Computed values

At the HSE06 level, Bi at the Sn position (Bi_Sn) (next to 2 Ge and 2 Sn) in ordered Si0.5Ge0.25Sn0.25 in Pmm2 (1 out of 8) shows a D(E) averaged from about 0.4 eV below to about 0.4 eV above E_F of 0.152 states/eV per atom.
At the LDA level, the zirconium aluminum sulfide Zr3AlS in Cmcm shows a D(E) averaged from about 0.4 eV below to about 0.4 eV above E_F of 0.708 states/eV per atom.
At the rVV10 level, ordered TaSe0.75S1.25 in Cm shows a D(E) averaged from about 0.4 eV below to about 0.4 eV above E_F of 0.483 states/eV per atom, a G_H of 20.97 GPa, a polycrystalline Young's modulus (Hill) of 54.25 GPa, an ω_max(Γ) of the simulation cell of 339.1 cm-1, a ΔE_mix vs. R-3m TaSe2 and R-3m TaS2 of -0.143 meV/atom and a Voigt-Reuss-Hill Poisson ratio ν_VRH of 0.294.
At the HSE12s level, Ag substituting for Rh (9-fold site) in ZrRhSn in P-62c (1 in 12) shows a D(E) averaged from about 0.4 eV below to about 0.4 eV above E_F of 0.282 states/eV per atom.
According to HSE06, Ti at the Mo position (Ti_Mo) (site 3 of 3) in Ta-W-Mo compound Ta6WMo5 in C2/m (1 out of 10) has a D(E) averaged from about 0.4 eV below to about 0.4 eV above E_F of 0.651 states/eV per atom.
According to r²SCAN, Ta at the vanadium position (Ta_V) (next to 4 Co, 6 Ga and 4 V) in V-Co-Ga compound V3Co2Ga2 in R-3m (1 out of 12) (remark: doubtful) has a D(E) averaged from about 0.4 eV below to about 0.4 eV above E_F of 0.612 states/eV per atom, a spin polarization around the Fermi energy of 20.61 %, a total spin magnetic moment of the cell of 10.51 μB and a maximum local spin moment of 1.246 μB.
At the r²SCAN level, Li at the Ga position (Li_Ga) in Y-Cu-Ga compound Y2CuGa in P4/mmm (1 out of 8) shows a D(E) averaged from about 0.4 eV below to about 0.4 eV above E_F of 0.666 states/eV per atom.
At the WC level, Mo at the Al position (Mo_Al) in Heusler NbRu2Al (1 out of 8) shows a D(E) averaged from about 0.4 eV below to about 0.4 eV above E_F of 0.340 states/eV per atom.
At the r2SCAN+D3(BJ)-ATM+SOC level, a neutral Al vacancy defect (Vac_Al) (site 8 of 9) in Pt-Cu-Al compound Pt4Cu2Al9 in P3m1 (45-atom simulation cell) shows a D(E) averaged from about 0.4 eV below to about 0.4 eV above E_F of 0.206 states/eV per atom.
At the r2SCAN+SOC level, As at the P position (As_P) in strontium rhodium phosphide SrRh2P2 in I4/mmm (1 out of 10) shows a D(E) averaged from about 0.4 eV below to about 0.4 eV above E_F of 0.619 states/eV per atom.
According to r²SCAN, Na substituting for Sr in SrPtCu4 in P-6m2 (1 in 6) has a D(E) averaged from about 0.4 eV below to about 0.4 eV above E_F of 0.263 states/eV per atom.
According to mBEEF, CuTi4InSe8 in I-4m2 has a D(E) averaged from about 0.4 eV below to about 0.4 eV above E_F of 0.467 states/eV per atom, a spin polarization around the Fermi energy of 93.25 % and a maximum local spin moment of 0.948 μB.